First-principles data

Q: What does r²SCAN give for CrFeB8 (P2/m) (remark: doubtful: it includes the strain energy of another functional's geometry)?
A: The alloy formation enthalpy from the Pnnm parent compounds FeB4 and CrB4 is -7.075 meV atom⁻¹.